Computed values

Mg3SbAs [P2/c], 2 + 2 superlattice
functional: PET-MAD-S 1.6 (machine-learned potential)
energy of formation: -0.62 eV per atom

YNiIr [Imma], 1 + 1 superlattice
functional: GGA-PBE
remark: doubtful: it includes the strain energy of another functional's geometry
energy of formation: -0.63 eV per atom

MnFeCo2 [Immm]
functional: GGA-PBE
energy of formation: 0.06 eV per atom

Nb6IrAu [P-4m2], 2 + 2 superlattice
functional: vdW-DF-cx
remark: doubtful: it includes the strain energy of another functional's geometry
energy of formation: -0.25 eV per atom

Pd2NiPtGe4 [Pm], 1 + 1 superlattice
functional: GGA-PBE
remark: doubtful: it includes the strain energy of another functional's geometry
energy of formation: -0.39 eV per atom

PtSe2, two-dimensional crystal
functional: SevenNet-0+D3(BJ) (machine-learned potential)
energy of formation: -0.24 eV per atom

MoTeSe [R3m]
functional: LAK
remark: doubtful: it includes the strain energy of another functional's geometry
energy of formation: -0.37 eV per atom

H2CaCdO2Cl2 [P3m1], 1 + 1 superlattice
functional: GGA-PBE
energy of formation: -1.62 eV per atom

MoSSe, two-dimensional crystal
functional: PBE+D3(BJ)
energy of formation: -0.73 eV per atom

TiSiGe2 [P-4m2], 1 + 1 superlattice
functional: r²SCAN
remark: doubtful: it includes the strain energy of another functional's geometry
energy of formation: 0.32 eV per atom

ordered NiGe0.5Si0.5 [Pmm2]
functional: GGA-PBEsol
remark: doubtful: it includes the strain energy of another functional's geometry
energy of formation: -0.36 eV per atom

CoTa2 [Fm-3m]
functional: GGA-PBE
remark: doubtful: it includes the strain energy of another functional's geometry
energy of formation: 0.27 eV per atom

BaSrMn2O6 [P-6m2], 1 + 1 superlattice
functional: r²SCAN
energy of formation: -2.59 eV per atom

Ta2SnSiC4 [P3m1], 2 + 2 superlattice
functional: PET-MAD-S 1.6 (machine-learned potential)
energy of formation: 0.19 eV per atom

Al3P2As [Cm]
functional: PBEsol+D3
energy of formation: -0.52 eV per atom

TiMo2RuC2 [Imm2]
functional: rev-vdW-DF2
remark: doubtful: it includes the strain energy of another functional's geometry
energy of formation: -0.21 eV per atom

Mg2RbAgF6 [P4/mmm], 2 + 2 superlattice
functional: GGA-PBE
energy of formation: -2.87 eV per atom

In2AlGaSb4 [Pm], 2 + 2 superlattice
functional: GGA-PBEsol
energy of formation: -0.07 eV per atom

AuInSe2, two-dimensional crystal
functional: PBE+D3(BJ)
energy of formation: -0.12 eV per atom

ordered MnAs0.5P0.5 [Pmc21], 3 + 3 superlattice
functional: GGA-PBEsol
energy of formation: -0.53 eV per atom

Cu3Sn [P63/mmc]
functional: GGA-PBE
energy of formation: 0.00 eV per atom
lab value: Cu3Sn (ε): formation enthalpy = -30 kJ/mol, or -0.0777 eV/atom

Co2Pt2CuNi [Pmm2], 1 + 1 superlattice
functional: GGA-PBEsol
energy of formation: -0.05 eV per atom

ScTaRu2 [Fm-3m]
functional: GGA-PBE
remark: doubtful: it includes the strain energy of another functional's geometry
energy of formation: -0.59 eV per atom

Pt2NiPdSi2 [P-4m2], 2 + 2 superlattice
functional: LDA
energy of formation: -0.67 eV per atom